compound & space group & method & bulk modulus B [GPa] & experiment \\
\hline
AlN & Pbam & DFT (r2SCAN) & 203 & AlN (wurtzite, P63mc): bulk modulus 210 GPa (300 K, adiabatic, derived from single-crystal stiffnesses) \\
ZnGe$_4$(AsO$_4$)$_6$ & No. 148 & r2SCAN+rVV10 & 90 & - \\
Ti2TaAl & I4/mmm & DFT (r2SCAN) & 140 & - \\
intermetallic IrBe$_2$Al & No. 225 & DFT (r2SCAN) & 189 & - \\
SrBiTaO$_4$F$_2$ & No. 7 & r2SCAN+rVV10 & 77 & - \\
MgB7 & Cmmm & r2SCAN+rVV10 & 179 & - \\
mercury cadmium indium selenide (HgCd$_3$In$_8$Se$_{16}$) & No. 115 & r2SCAN+rVV10 & 63 & - \\
cadmium beryllium telluride (CdBeTe$_2$) & No. 122 & r2SCAN+rVV10 & 51 & - \\
tantalum vanadium silicide (Ta$_4$VSi$_3$) & No. 140 & DFT (r2SCAN) & 225 & - \\
Ba3Ni2Cr(P2O7)3 & P-1 & r2SCAN+U & 63 & - \\
Tl$_2$HgCdInTa$_3$O$_{14}$ & No. 15 & r2SCAN+rVV10 & 172 & - \\
zinc hydride (ZnH$_2$) & No. 122 & DFT (r2SCAN) & 14 & - \\
rubidium magnesium molybdenum oxide (Rb$_2$Mg$_3$Mo$_6$O$_{16}$) & No. 194 & DFT (r2SCAN) & 116 & - \\
indium gallium aluminum oxide (In$_2$GaAlO$_6$) & No. 8 & DFT (r2SCAN) & 158 & - \\
barium scandium indium nitride (BaSc$_3$InN$_2$) & No. 129 & DFT (r2SCAN) & 55 & - \\
KCuZrTeSe$_2$ & No. 11 & DFT (r2SCAN) & 32 & - \\